First-principles data

Crystal	Symmetry	System	Theory	Remark	Result
AlN(10-10) + 13.0 F/nm² (adsorbed on the bare surface)	-	A = 0.93 nm² per surface cell	r2SCAN+rVV10	a rebuilt layer, which a real surface needn't reach; not fully relaxed	mean Bader charge of lifted surface Al bonded to 3 F from the added atoms, before modification 2.43 e; mean Bader charge after the modification, lifted surface Al bonded to 3 F of the added atoms 2.59 e
amorphous SiO2 with 4.1 OH per nm²	-	loss peak (mostly the O-H stretch of hydrogen-bonded OH bonded to Si; the lower in wavenumber of 2 such) in the infrared difference spectrum (after less before, reacting groups only, field normal to the surface, 20 cm-1 line width) of the step O-H* + HfCl4 → O-HfCl3* + HCl, 1.5 nm² cell	r2SCAN+rVV10	not checked against measurements; one small patch, and a learned potential made the glass; the product may have lower forms	IIR lost per cell (one line of equal height) 27 km/mol
bare Ru(0001)	-	reaction [C4H7O]* + Ru(PhEt)(Et-chd) → [C4H7O]Ru(PhEt)* + Et-chd (Ru(PhEt)(Et-chd) = (1-ethyl-1,4-cyclohexadiene)(ethylbenzene)ruthenium) at a full inhibitor layer of butanal (bound by butanal → C4H7O* + ½ H2; 3.8 per nm²), less one molecule per cell,, 1.57 nm² cell, gas at 10 Pa	transition-state theory on optB88-vdW//r2SCAN+rVV10	not checked against measurements; from a constrained structure, not a true saddle; with estimated vibrations	Arrhenius parameter Ea for the rate constant from the adsorbed state at 250 °C 1.53 eV; log10 of the first-order rate constant for reaction of the adsorbed species, in s⁻¹, at 250 °C 0.3; log10 of the reaction probability per surface collision at 250 °C -9.3
O vacancy decorated with H and F near the interface of amorphous Al2O3 on amorphous InGaZn4O7	-	a-Al2O3 side of interface 1, d = 0.2 Å	r2SCAN	one site in one model; not checked against measurements	binding energy (positive if bound) relative to a free H atom and a free F atom (charge 0 before and after) 7.52 eV
gas-phase dissociative electron attachment e⁻ + P(NMe2) → P⁻ + NMe2	-	-	CCSD(T)//ωB97X-D3(BJ)	not checked against measurements; spin-contaminated	thermodynamic threshold (T = 0 K) 2.09 eV
SiH* on Rh(111)	-	lateral cell area: 1.01 nm²	optB88-vdW//rev-vdW-DF2	-	mean formation energy per adsorbate at 15.9 per nm², against SiH4(g) and H2(g) -0.69 eV
As-doped 2H-MoSe2 (P63/mmc) with 1.56% of Se sites substituted (5.0×10²⁰ cm⁻³)	-	bulk layered structure, periodically repeated neutral impurities, r2SCAN+rVV10 lattice of the pure host, spin-orbit coupling not included	r2SCAN on r2SCAN+rVV10 geometries	not checked against measurements; the sampled k-points may miss some valleys	VBM position above EF 0.206 eV; Fermi level position below the conduction band minimum 1.166 eV
Si-doped 180° (110) domain wall (Si on the Hf site) in the polar orthorhombic Pca2_1 phase of Hf0.5Zr0.5O2	-	with the tetragonal pattern reversed and the polar layers in register, cations ordered in planes that alternate along c, charge 0, defect at (0.5, 0.5, 0) of the non-polar parent's cell, one defect per 74 Å² of wall	r2SCAN on r2SCAN+rVV10 geometries	not checked against measurements	binding energy of the defect to the domain wall, positive for attraction 0.379 eV; magnitude of the energy change of the defect from one domain to the other 0.001 eV
bare TiC(100)	-	etch step NF3(g) → F (on 1 Ti) + NF2 (on 1 Ti) (NF3 breaking its N-F bond), 1.21 nm² cell	r2SCAN+rVV10	a structure isn't fully relaxed	difference in zero-point energy between the transition state and the adsorbed state (TS minus adsorbed) -0.06 eV; zero-point vibrational energy correction to the TS energy, with separated reactants as the zero of energy -0.03 eV
individual W atom on a free-standing 1H-MoS2 membrane with a hole of one Mo atom and the six S atoms bonded to it	-	-	r2SCAN+rVV10	this method missed its lab check; includes a lasting relaxation of the sheet; the empty opening is metastable	saddle-point energy for permeation relative to the free atom -7.83 eV; transition-state energy for passing through the sheet, relative to bulk W 0.53 eV; energy change from an adatom on the pristine sheet to the transition state for crossing the sheet -5.90 eV
(100) facet of AgCl	-	reaction Ag* + Cl* + CH4(g) → Ag vacancy + Ag(CH3)(g) + HCl(g) at a top Ag atom (originally bonded to 4 Cl), A = 1.81 nm² per surface cell	RPBE//r2SCAN+rVV10	r2SCAN+rVV10 missed its lab check on which materials etch; the whole slab distorted, so it may not be the real surface	total reaction energy per atom removed 2.33 eV
copper dialuminide (CuAl2)	I4/mcm	random vacancies on the Al sublattice, c = 11.9/100 per lattice site, or 18% relative to Al sites only	r2SCAN on PBEsol geometries	the lattice partly rebuilt itself on relaxing; a cell changed shape, which a film might not allow	approximate Cu share of the projected DOS at the Fermi level 61 %; approximate Al share of the projected DOS at the Fermi level 39 %
gaseous MnBr(CO)5	-	name: bromopentacarbonylmanganese	B2GP-PLYP-D3(BJ)//ωB97X-D3(BJ)	not checked against measurements; the double hybrid and the other functionals disagree; a ground state's spin is unsure	adiabatic ionization energy (AIE) 9.56 eV
Cu	Fm-3m	Ti-Cl pair (Ti on Cu's site and Cl on Cu's site), 108-site supercell, 4.00 Å apart, on lattice sites 3.57 Å apart, sharing no host neighbours	PBEsol on rescaled r2SCAN geometries	the same calculation in r2SCAN missed its lab check on indium's pairs in Cu and Ag	Eb (positive if bound) -0.152 eV
wurtzite ZnO	P63mc	Ti on Zn's site, charge +2	r2SCAN	-	Ti–O distance to the 4 nearest O neighbors 1.85 Å; stretching force constant between titanium and each of its 4 nearest oxygen atoms 16.3 eV/Å²
OH-terminated amorphous Al2O3 (7.2 OH nm⁻²)	-	reaction O-H* + MoO2Cl2 → O-MoO2Cl* + HCl at a full inhibitor layer of dichlorodimethylsilane (bound by SiMe2Cl2 + H* → SiC2H6Cl* + HCl; 3.6 per nm²), less one molecule per cell,, slab cell with a surface area of 1.11 nm²	optB88-vdW//r2SCAN+rVV10	not checked against measurements; one patch of a glass that a learned potential made; the slab has a lower form	saddle-point energy relative to the isolated reactants 0.52 eV; activation energy from the adsorbed state 1.32 eV; ΔE_rxn (separated reactants → adsorbed products) 0.23 eV; reaction energy between isolated reactants and isolated products -0.02 eV
interstitial Mo in amorphous Zr2Al2O7	-	ensemble mean over amorphous models, lowest-energy site in each	r2SCAN	not checked against measurements; a learned potential made the glass	trap level Et − Ev (5+/6+) 0.43 eV; trap level Et − Ev (4+/5+) 0.97 eV; trap level Et − Ev (3+/4+) 1.77 eV; trap level Et − Ev (2+/3+) 2.82 eV; trap level Et − Ev (+/2+) 3.14 eV; trap level Et − Ev (0/+) 3.31 eV
bare Au(111) surface	-	ordered monolayer of the thiol C4H10S (R-SH → RS* + ½ H2, R = butyl), surface density 4.58 molecules per nm², 1 in each cell	rev-vdW-DF2	this kind of calculation missed its lab check; without the metal adatoms that real thiolates bind; such tilts were far too large; without the herringbone reconstruction	chain tilt angle from the surface normal 40 degrees
amorphous InGaZnO4	-	O atom (neighbours In at 2.09 Å (which has 5 O), In at 2.10 Å (5 O), In at 2.14 Å (5 O); 2.63 Å from the defect) at an O vacancy (charge +2; the missing O was bonded to 2 In and 2 Zn; nearest metals Zn at 2.2 Å, In at 2.4 Å, In at 2.4 Å, Ga at 3.0 Å and Zn at 3.5 Å)	LAK with a full core hole on r2SCAN geometries	such values missed their lab check; a learned potential made the glass; includes a lasting rearrangement of the glass	O K-edge absorption onset shift relative to the same atom without the defect -0.27 eV; O K-edge XAS spectral centroid relative to that of the same atom in the absence of the defect 0.22 eV
single Ru adatom at a close-packed step on the Ta(110) surface	-	-	transition-state theory on RPBE with PBEsol's prefactor	the same calculation in r2SCAN+rVV10 missed its lab check on barriers	rate constant k(25 °C) per path for descent of the step by hopping 3.5e-17 s⁻¹; rate constant k(100 °C) per path for descent of the step by hopping 2.1e-11 s⁻¹; rate constant k(250 °C) per path for descent of the step by hopping 7.7e-05 s⁻¹; rate constant k(400 °C) per path for descent of the step by hopping 0.34 s⁻¹
gaseous GeBr2I2⁻	-	doublet, anion of: dibromodiiodogermane	ωB97X-D3(BJ)	-	distance from central Ge to ligand Br 2.379 Å; distance from central Ge to ligand I 2.700 Å; bond angle ∠(Br–Ge–Br) 101 degrees; ∠Br–Ge–I 104 degrees; bond angle ∠(I–Ge–I) 135 degrees
cubic diamond (carbon)	-	oxygen on a lattice site, neutral defect with 2 unpaired electrons, concentration 1 × 10²⁰ cm⁻³	r2SCAN + T-matrix and Boltzmann transport	this method missed its lab check; leaves out scattering by the defect's spin or reorientation	mode-averaged phonon-defect scattering rate at 4 THz with only the interatomic force constants (IFCs) perturbed 0.27 ns⁻¹; mode-averaged phonon-defect scattering rate at 6 THz with only the interatomic force constants (IFCs) perturbed 1.5 ns⁻¹; mode-averaged phonon-defect scattering rate at 8 THz with only the interatomic force constants (IFCs) perturbed 6.0 ns⁻¹; mode-averaged phonon-defect scattering rate at 12 THz with only the interatomic force constants (IFCs) perturbed 65 ns⁻¹; mode-averaged phonon-defect scattering rate at 16 THz with only the interatomic force constants (IFCs) perturbed 150 ns⁻¹; mode-averaged phonon-defect scattering rate at 24 THz with only the interatomic force constants (IFCs) perturbed 100 ns⁻¹
RuAl(110) (clean surface)	-	C atom (bonded to H, C and 2 Co) of intact adsorbed dicobalt hexacarbonyl tert-butylacetylene, surface coverage 1.00 nm⁻²	RPBE ΔSCF on r2SCAN+rVV10 geometries	not checked against measurements; at best metastable, as a reacted form is lower	core-level C 1s binding-energy shift (relative to C bonded to H, C and 2 Co in gaseous CCTBA, after adding the adsorbate-free surface's work function) -1.99 eV
dissociative electron attachment to gas-phase CuCl(CO) producing CuCl⁻ and CO	-	-	PBE0-D3(BJ)//ωB97X-D3(BJ)	not checked against measurements	thermodynamic threshold (T = 0 K) 0.43 eV
molybdenum (Mo)	Im-3m	one-dimensional strain normal to (100), laterally clamped	PBEsol	not checked against measurements; in r2SCAN an instability sets in before the peak	uniaxial-strain ideal strength σ_ideal at the first Cauchy stress maximum 46.5 GPa; ε_eng at peak tensile stress 24 %
amorphous Si3N4 surface with 4.3 NH2 nm⁻² and 4.3 NH nm⁻²	-	tricarbonyl(trimethylenemethane)ruthenium adsorbed on a full inhibitor layer of butanoic acid (bound by nPrCOOH + NH2* → C4H7O2* + NH3; 4.3 per nm²), less one molecule per cell,, A = 1.16 nm², P = 10 Pa	transition-state theory on rev-vdW-DF2//r2SCAN+rVV10	not checked against measurements; one patch of a glass that a learned potential made; the slab has a lower form; with estimated vibrations	log10 θ_mol,eq (fractional, non-reactive) at 250 °C -9.3
amorphous In-Ga-Zn-O (In:Ga:Zn = 10:1:1)	-	O atom (bonded to 2 In, 1 Ga and 1 Zn at 1.97 to 2.21 Å), quenched sample no. 2, free of defects	r2SCAN with semicore states	such values missed their lab check; a learned potential made the glass	oxygen-17 quadrupolar coupling C_Q -3.10 MHz
silicon (Si)	Fd-3m	Cl on an interstitial site at the Frank sessile partial dislocation of interstitial type, Burgers vector 1/3⟨111⟩, line along ⟨110⟩, fault plane (111), core structure: 5/7 ring, with every atom fourfold, one defect per 15.4 Å of line	r2SCAN	-	nearest-neighbour distance of Cl in the bulk, charge state +1 2.14 Å; q_Löwdin(Cl), bulk, defect charge +1 0.00 e
tetragonal zirconia	-	substitutional arsenic impurity at the oxygen site	DD-RSH-CAM	an unsure finite-size correction; this method missed its lab check	trap level Et − Ev (+/7+) 3.97 eV; trap depth Ec − Et (+/7+) 2.69 eV
the aqueous reaction HF + GeF3(SiH3) → GeF4 + SiH4	-	undissociated molecules at 1 mol/L in pure water, no explicit solvent	PBE0-D3(BJ)/SMD//B3LYP-D4	checked against only a few measurements; the continuum hydrates HF too weakly	change in Gibbs energy on reaction at 25 °C 19.8 kJ mol⁻¹
4H-SiC	P63mc	P on Si's site next to a vacancy of C, in its lowest form at each charge	r2SCAN	not checked against measurements	lowest diagonal component of the elastic dipole tensor in its principal axes, for charge state -1 and a Fermi level at the valence band edge (positive if it swells the crystal) -22.1 eV; intermediate principal value of the force dipole tensor (elastic dipole, positive for dilation of the crystal) in the -1 charge state, EF at the valence band top 3.5 eV; largest principal elastic dipole component, q = -1, Fermi level referenced to and set at the VBM (positive sign for lattice dilation) 9.9 eV
amorphous In-Ga-Zn-O (In:Ga:Zn = 1:2:1)	-	O atom (bonded to 1 In, 1 Ga and 1 Zn at 1.81 to 2.12 Å), quenched sample no. 1, free of defects	LAK on r2SCAN geometries	such values missed their lab check; a learned potential made the glass	oxygen-17 quadrupolar coupling C_Q 4.87 MHz